| formula | case | method | remark | result |
|---|---|---|---|---|
| polar orthorhombic (Pca21) HfO2 with Ce on 6.25% of the cation sites | clamped to the polar phase's (001) plane at +3% biaxial strain, in its own lowest orientation, one quasi-random Hf30Ce2O64 cell | r2SCAN+rVV10 | - | cell volume divided by the number of cation sites 34.84 Å3; in-plane film stress, averaged over the two in-plane directions (tensile > 0) 8.9 GPa |
| wurtzite Al0.67Sc0.33N with Zn on 4.17% of the cation sites and Si on 4.17% of the cation sites | stress-free, one quasi-random Al28Sc16Si2Zn2N48 cell, uniform polarization reversal through the layered hexagonal structure | r2SCAN+rVV10 | - | saddle-point volume per cation site 21.98 Å3; (c/a)_TS 1.283; calculated band-gap energy (at the transition state) 2.09 eV |
| Hf0.5Zr0.5O2 (polar orthorhombic, No. 29) doped with Sc and P on 3.12% and 3.12% of the cation sites respectively | stress-free, one quasi-random Hf15Zr15ScPO64 cell, uniform polarization reversal with oxygen crossing the cation planes, through Pbcm | r2SCAN+rVV10 | - | saddle-point volume per cation site 32.76 Å3; calculated band-gap energy (at the transition state) 4.16 eV |
| Hf0.5Zr0.5O2 (polar orthorhombic, No. 29) doped with Al and V on 9.38% and 9.38% of the cation sites respectively | stress-free, one quasi-random Hf13Zr13Al3V3O64 cell | r2SCAN+rVV10 | - | cell volume divided by the number of cation sites 33.02 Å3; average polar anion displacement relative to the fluorite structure 0.183 Å |
| polar orthorhombic (Pca21) Hf0.5Zr0.5O2 with Li on 6.25% of the cation sites and compensating vacancies on 4.69% of the O sites | stress-free, one quasi-random Hf15Zr15Li2O61 cell, uniform polarization reversal with oxygen crossing the cation planes, through Pbcm | r2SCAN+rVV10 | the polar phase is strongly distorted | saddle-point volume per cation site 33.13 Å3; calculated band-gap energy (at the transition state) 3.85 eV |
| polar orthorhombic (Pca21) ZrO2 with Sr on 6.25% of the cation sites and Nb on 12.5% of the cation sites | stress-free, one quasi-random Zr26Nb4Sr2O64 cell, uniform polarization reversal through the tetragonal structure | r2SCAN+rVV10 | the tetragonal structure is distorted | saddle-point volume per cation site 34.42 Å3; calculated band-gap energy (at the transition state) 3.43 eV |
| polar orthorhombic (Pca21) ZrO2 | (101) film at 0% biaxial strain, lowest unconstrained path found for polarization reversal in 32 formula units | r2SCAN+rVV10 | - | saddle-point volume per cation site 33.90 Å3; calculated band-gap energy (at the transition state) 4.72 eV |
| polar orthorhombic HfO2 (space group 29) with cation-site Gd at 12.5% and compensating O vacancies on 3.12% of the O sublattice | (111) film at 0% biaxial strain, one quasi-random Hf28Gd4O62 cell, uniform polarization reversal with oxygen crossing the cation planes, through Pbcm | r2SCAN+rVV10 | 4f levels left out | saddle-point volume per cation site 33.62 Å3; calculated band-gap energy (at the transition state) 3.84 eV |